Computed values

[GGA-PBE] AlIn2Cu3O6 (C2/m, monoclinic), biaxially strained by +3% in the (010) plane (remark: doubtful: it includes the strain energy of another functional's geometry): total energy per atom referenced to zero strain = 2.227 meV atom⁻¹